Computed values

HSE06 run on rhombohedral Li4RaSb2 [No. 166], -0.5% biaxial strain in the (0001) plane finished: V/N = 25 Å3/atom
MS2 run on trigonal CsNaCdS2 [No. 156] finished: ΔHf = -1.0 eV atom⁻¹
CHGNet 0.3.0 (machine-learned potential) run on Ba3CaTa2O9 [P-3m1] finished: V/N = 15 Å3/atom
HSE06 run on trigonal SnSiTe3 [No. 162] finished: theoretical electronic band gap = 0.0 eV
PBEsol run on rhombohedral PbCd5S6 [No. 146] (remark: without LO-TO splitting) finished: highest optical phonon frequency at Γ = 307 cm^-1
r²SCAN run on triclinic K4ICl7 [No. 1] finished: average ε∞ = 3.175, static refractive index n(0) averaged over directions = 1.782
LDA run on orthorhombic InGaBSb3 [No. 44] finished: V/N = 26 Å3/atom
LDA run on rhombohedral BiAlO3 [No. 161] finished: theoretical electronic band gap = 2.8 eV